Calculated properties

r2SCAN gives Ti4NiH5 (P-4m2) a maximum zone-center phonon frequency without the nonanalytic correction of 1392 cm^-1, a minimum optical vibrational frequency of 49 cm^-1 and a frequency of H vibrating in phase with its periodic images of 1275 cm^-1.

PBEsol gives K2ThV2O8 (R-3m) (window: 120 400) a maximum zone-center phonon frequency without the nonanalytic correction of 962 cm^-1.

r2SCAN+rVV10 predicts that SrZn2N2 (P-3m1, #164) has a maximum zone-center phonon frequency without the nonanalytic correction of 476 cm^-1, a position of the strongest Raman peak of 476 cm^-1, a differential Raman cross-section per unit volume of the most intense peak above 50 cm⁻¹ of 311.5 10⁻⁹ per cm and steradian, a total Raman dS/dΩ (non-LO modes with ω > 50 cm⁻¹) of 675.3 10⁻⁹ per cm and steradian and an area fraction of the strongest peak in the Raman spectrum of 46 %.

r2SCAN gives KInCl2F2 (Cmcm, #63) a maximum zone-center phonon frequency without the nonanalytic correction of 478 cm^-1, a Raman shift of the strongest line from 120 to 400 cm⁻¹ of 288 cm^-1, a scattering efficiency S of the strongest band at Raman shifts from 120 to 400 cm⁻¹ of 133.8 10⁻⁹ per cm and steradian, a combined scattering efficiency of all Raman peaks from 120 to 400 cm⁻¹ (longitudinal optical phonons omitted) of 172.7 10⁻⁹ per cm and steradian and a peak area of the strongest Raman mode in the 120–400 cm⁻¹ region normalized to the area of the entire spectrum of 59 %.